DFT results

Crystal, Case, Theory, Remark, Result
gas-phase reaction SiHI2CH3 + HI → SiHI3 + CH4, -, ωB97X-D3(BJ), -, entropy of reaction at 298 K and 1 bar -17.8 J/(mol K); vibrational zero-point term in ΔrH 8.4 kJ mol⁻¹
amorphous InZnO_x (In/Zn = 5/1), "In atom (with a share of the trapped electrons; neighbours O at 2.06, 2.13, 2.16 and 2.21 Å; nearest metal In at 3.02 Å; 2.19 Å from the defect) at an O vacancy (charge 0; the missing O was bonded to 3 In; nearest metals In at 1.8 Å, In at 1.9 Å, In at 2.2 Å, Zn at 3.4 Å and Zn at 3.5 Å)", r²SCAN ΔSCF, not checked against measurements; a learned potential made the glass; it may ionize in a larger cell; includes a lasting rearrangement of the glass, In 3d BE shift vs. mean In BE of the defect-free film 0.25 eV
Ta(110) (clean surface), "ordered monolayer of the thiol C12H10S (R-SH → RS* + ½ H2, R = biphenyl-4-yl), 4.35 molecules per square nanometre, with 2 in the computational cell", optB88-vdW on rev-vdW-DF2 geometries, this kind of calculation missed its lab check; such changes were mostly too negative; noisy by about 0.05 eV, work function change upon coating -1.91 eV
"a-InGaZnO4 (low density, 5.24 g/cc)", "In atom (with a share of the trapped electrons; neighbours O at 2.11, 2.21, 2.27 and 2.59 Å; H at 2.08 Å; nearest metal In at 2.84 Å; 1.55 Å from the defect) at an O vacancy holding one H (charge -1; as H on metal; the missing O was bonded to 2 In and 1 Zn; nearest metals In at 1.5 Å, In at 1.8 Å, Zn at 2.1 Å, Ga at 3.3 Å and Zn at 3.5 Å)", HSE06 on r²SCAN geometries, "such values missed their lab check, which had only other elements; a learned potential made the glass; it may ionize in a larger cell; metals trap two of the electrons, and in HSE06 such forms are almost never as stable as charge +1", ¹¹⁵In C_Q 215 MHz; quadrupole asymmetry parameter η 0.19